DFT results

tetragonal CoMoO6Sr2 (I4/m) | WC (remark: not the ground state) | N(E) within ~0.4 eV of EF: 0.328 states/eV per atom | spin polarisation of the electronic states near the Fermi level: -79.31 % | highest spin magnetic moment among all atomic sites: 2.599 μ_B
Cd4Zn3S7 (Imm2), P substituting for S (site 4 of 7), 1 in 14 | PBEsol | substitution energy: 2.29 eV
La4Fe2AlGaC2 (I4/mmm) | MACE-MPA-0 (machine-learned potential) | volume per atom: 21.2 Å^3/atom
(001) cubic AsCrTe surface (P213), film 6.3 angstroms in thickness | HSE06 (remark: doubtful: the k-points may have missed a band edge, or a crossing of bands) | ionization potential (IP): 5.28 eV